Calculated properties

crystal & space group & case & theory & remark & result \\
\hline
InN (indium nitride) & P6$_{3}$mc, hexagonal & He interstitial at the (0001) I2 stacking fault, charge 0 & PBEsol on r2SCAN geometries & not checked against measurements & defect–fault interaction energy at the energetically preferred fault site, negative if attractive 0.330 eV; segregation energy at the lowest-energy site near the fault (negative = bound) -0.001 eV \\
SiC & F-43m & Tl on Si's site at the intrinsic stacking fault on (111), charge -1 & PBEsol on rescaled r2SCAN geometries (VASP) & not checked against measurements; uncertain by about 0.01 eV from the potential step across the fault & dopant segregation energy at the site closest to the fault plane, taken from the side of the polar fault with the lower dopant energy, negative values meaning segregation is favored 0.120 eV; dopant segregation energy at the most favorable site near the fault, taken from the side of the polar fault with the lower dopant energy, negative values meaning segregation is favored -0.022 eV \\
InAs & F-43m & Sn on As's site at the antiphase boundary on (110), after sliding sideways from the ideal structure, charge -1 & HSE06 on r2SCAN geometries & not checked against measurements; the reference site may not be converged & ΔE$_{seg}$ (site adjacent to the fault plane, nearest position, negative = segregation favored) -0.544 eV \\
C (carbon) & Fd-3m, cubic & Sc substituting for C at the (111) coherent twin boundary, charge -1 & HSE06 on r2SCAN geometries & not checked against measurements & ΔE$_{seg}$ (site adjacent to the fault plane, nearest position, negative = segregation favored) -0.183 eV; segregation energy at the lowest-energy site near the fault (negative = bound) -0.784 eV \\
N in place of one Si atom 0.6 Å below the Si-terminated C54-TiSi2(111) surface & - & axes a < b < c, N relaxes off the site & rev-vdW-DF2 & this method missed its lab check on pure metals; the clean surface is partly reconstructed; metastable, as a structure with a displaced host atom lies lower; reference state: metastable, as a structure with a displaced host atom lies lower & E$_{segr}$ from a like site at 4.4 Å depth to this site (negative if exothermic) -1.74 eV \\
single W_Si defect 1.5 Å beneath the Si-terminated IrSi(011) surface & - & axes b < a < c & RPBE on rescaled rev-vdW-DF2 geometries & the same calculation in rev-vdW-DF2 missed its lab check on pure metals; a whole plane shifted sideways, so it may depend on the slab's size; reference state: a whole plane shifted sideways, so it may depend on the slab's size & E$_{segr}$ from a like site at 4.5 Å depth to this site (negative if exothermic) -0.03 eV \\
Ru (ruthenium) & Fm-3m, cubic & interstitial C atom at a coherent twin interface on the (111) plane & r²SCAN & not checked against measurements & defect–fault interaction energy at the energetically preferred fault site, negative if attractive 0.880 eV; segregation energy at the lowest-energy site near the fault (negative = bound) 0.059 eV \\
Si-terminated TaSi$_{2}$(10-12) with one Ta atom 0.8 Å below the surface replaced by I & - & I relaxes off the site & r2SCAN+rVV10 on rescaled rev-vdW-DF2 geometries & the same calculation in rev-vdW-DF2 missed its lab check on pure metals; a host atom moved far off its site; reference state: metastable, as a structure with a displaced host atom lies lower & E$_{segr}$ from a like site at 4.2 Å depth to this site (negative if exothermic) -6.49 eV \\
Au & Fm-3m & Be on Au's site at the top of the slip by 1/6[11-2] on (111) & r²SCAN & not checked against measurements; a lower structure may be missing & ΔE$_{seg}$ (site adjacent to the fault plane, nearest position, negative = segregation favored) -0.037 eV; change in fault energy per 1% of sites, estimated for a dilute random solid solution -4.2 mJ/m² \\
substitutional Ge at the Si site 0.6 Å below the Co/Si-terminated CoSi(100) surface & - & - & BEEF-vdW on rescaled rev-vdW-DF2 geometries & the same calculation in rev-vdW-DF2 missed its lab check on pure metals & E$_{segr}$ from a like site at 4.4 Å depth to this site (negative if exothermic) -0.48 eV \\
Al$_{3}$Sc (scandium trialuminide) & Pm-3m, cubic & germanium on a scandium site at an antiphase domain boundary lying on (111), with a shift of 1/2[1-10] & r2SCAN (VASP) & not checked against measurements; the reference site may not be converged & ΔE$_{seg}$ (site adjacent to the fault plane, nearest position, negative = segregation favored) -1.060 eV; change in the fault energy per 1% of sites (of the Sc sites, estimated for a dilute random solution) -16.4 mJ/m² \\
Ag (silver) & Fm-3m, cubic & Ag-site Re at the (111) ISF & r²SCAN & not checked against measurements & ΔE$_{seg}$ (site adjacent to the fault plane, nearest position, negative = segregation favored) 0.065 eV; segregation energy at the lowest-energy site near the fault (negative = bound) 0.004 eV \\
Rh (rhodium) & Fm-3m, cubic & Bi_Rh at the unstable stacking fault along the 1/6[11-2] slip path on (111) & RPBE on r2SCAN geometries & not checked against measurements & ΔE$_{seg}$ (site adjacent to the fault plane, nearest position, negative = segregation favored) -0.262 eV \\
GaN (gallium nitride) & P6$_{3}$mc, hexagonal & N-site P at the (11-20) prism-plane stacking fault, with a shift of 1/2[1-101], charge 0 & r²SCAN & not checked against measurements & ΔE$_{seg}$ (site adjacent to the fault plane, nearest position, negative = segregation favored) -0.226 eV \\
ZnO (zinc oxide) & P6$_{3}$mc, hexagonal & substitutional Mn solute on the Zn site at the (0001) growth fault (I1), charge 0 & PBEsol on r2SCAN geometries & not checked against measurements & ΔE$_{seg}$ (site adjacent to the fault plane, nearest position, negative = segregation favored) -0.017 eV \\
single substitutional Mg impurity in the surface plane of Mo(100) & - & - & BEEF-vdW on rescaled rev-vdW-DF2 geometries & the same calculation in rev-vdW-DF2 missed its lab check on pure metals; reference state: run without spin, though it may be magnetic & E$_{segr}$ from a like site at 4.6 Å depth to this site (negative if exothermic) -2.49 eV \\
GaSb & F-43m & Si on Ga's site at the coherent twin boundary on (111), a rotation twin, charge +1 & HSE06 on r2SCAN geometries & not checked against measurements & dopant segregation energy at the site closest to the fault plane, taken from the side of the polar fault with the lower dopant energy, negative values meaning segregation is favored -0.003 eV; dopant segregation energy at the most favorable site near the fault, taken from the side of the polar fault with the lower dopant energy, negative values meaning segregation is favored -0.008 eV \\
AlN & P63mc & interstitial Na at the inversion domain boundary of the type IDB* on (10-10), charge +1 & r²SCAN & not checked against measurements & defect–fault interaction energy at the energetically preferred fault site, negative if attractive -1.250 eV \\
Cu (copper) & Fm-3m, cubic & Re_Cu at the unstable stacking fault along the 1/6[11-2] slip path on (111) & r²SCAN & not checked against measurements & ΔE$_{seg}$ (site adjacent to the fault plane, nearest position, negative = segregation favored) 0.031 eV; segregation energy at the lowest-energy site near the fault (negative = bound) -0.009 eV; change in fault energy per 1% of sites, estimated for a dilute random solid solution 2.3 mJ/m² \\
InP (indium phosphide) & F-43m, cubic & interstitial H at the (110) antiphase boundary, after sliding sideways from the ideal structure, charge +1 & PBEsol on r2SCAN geometries & not checked against measurements & defect–fault interaction energy at the energetically preferred fault site, negative if attractive -0.341 eV \\
RuAl & Pm-3m & Mn on Ru's site at the antiphase boundary on (112), with a shift of 1/2[11-1], after sliding sideways from the ideal structure & r²SCAN & not checked against measurements & ΔE$_{seg}$ (site adjacent to the fault plane, nearest position, negative = segregation favored) -0.192 eV \\
Pt (platinum) & Fm-3m, cubic & Se substituting for Pt at the (111) coherent twin boundary & r²SCAN & not checked against measurements; a lower structure may be missing & ΔE$_{seg}$ (site adjacent to the fault plane, nearest position, negative = segregation favored) -0.129 eV \\
GaAs (gallium arsenide) & F-43m, cubic & Y substituting for Ga at the (111) coherent twin boundary, a rotation twin, charge 0 & PBEsol on rescaled r2SCAN geometries (VASP) & not checked against measurements & ΔE$_{seg}$ (site adjacent to the fault plane, nearest position, negative = segregation favored) -0.080 eV; segregation energy at the lowest-energy site near the fault (negative = bound) -0.112 eV \\
P_Si defect 3.1 Å beneath the Ni-terminated (100) surface of δ-Ni$_{2}$Si & - & axes b < a < c & r2SCAN+rVV10 on rescaled rev-vdW-DF2 geometries & the same calculation in rev-vdW-DF2 missed its lab check on pure metals & E$_{segr}$ from a like site at 3.5 Å depth to this site (negative if exothermic) -0.08 eV \\
NiAl (nickel monoaluminide) & Pm-3m, cubic & titanium on an aluminum site at an antiphase domain boundary lying on (110), with a shift of 1/2[1-11], after sliding sideways from the ideal structure & RPBE on r2SCAN geometries & not checked against measurements & ΔE$_{seg}$ (site adjacent to the fault plane, nearest position, negative = segregation favored) -0.091 eV \\
molybdenum substituted for one silicon atom 1.4 Å beneath the silicon-terminated (011) surface of RhSi with the MnP-type structure & - & axes b < a < c & rev-vdW-DF2 & this method missed its lab check on pure metals; a whole plane shifted sideways, so it may depend on the slab's size; reference state: a whole plane shifted sideways, so it may depend on the slab's size & E$_{segr}$ from a like site at 4.2 Å depth to this site (negative if exothermic) -0.21 eV \\
Sc-terminated ScSi(010) with one Si atom 0.4 Å below the surface replaced by Cl & - & axes c < a < b, Cl relaxes off the site & rev-vdW-DF2 & this method missed its lab check on pure metals; reference state: run without spin, though it may be magnetic & E$_{segr}$ from a like site at 5.4 Å depth to this site (negative if exothermic) -2.01 eV \\
substitutional O at the Rh site 2.3 Å below the Al/Rh-terminated RhAl(110) surface & - & O relaxes off the site & r2SCAN+rVV10 on rescaled rev-vdW-DF2 geometries & the same calculation in rev-vdW-DF2 missed its lab check on pure metals; metastable, as the impurity lies over 1 eV lower away from the site; reference state: run without spin, though it may be magnetic & E$_{segr}$ from a like site at 4.3 Å depth to this site (negative if exothermic) -0.50 eV \\
CdTe & F-43m & Sc on Cd's site at the coherent twin boundary on (111), a rotation twin, charge +1 & PBEsol on r2SCAN geometries & not checked against measurements & dopant segregation energy at the site closest to the fault plane, taken from the side of the polar fault with the lower dopant energy, negative values meaning segregation is favored -0.017 eV \\
MoSi$_{2}$ (molybdenum disilicide) & I4/mmm, tetragonal & substitutional Ga on the Si site at a stacking fault on the (110) plane, with a shift of 1/4[1-11] & r²SCAN & not checked against measurements & ΔE$_{seg}$ (site adjacent to the fault plane, nearest position, negative = segregation favored) -0.099 eV \\
ZnSe (zinc selenide) & F-43m, cubic & Zn-site In at the (111) ISF, charge +1 & PBEsol on r2SCAN geometries & not checked against measurements & dopant segregation energy at the site closest to the fault plane, taken from the side of the polar fault with the lower dopant energy, negative values meaning segregation is favored -0.014 eV \\
Ge (germanium) & Fd-3m, cubic & interstitial Ag atom at a coherent twin interface on the (111) plane, charge +1 & r2SCAN (VASP) & not checked against measurements & defect–fault interaction energy at the energetically preferred fault site, negative if attractive -0.235 eV \\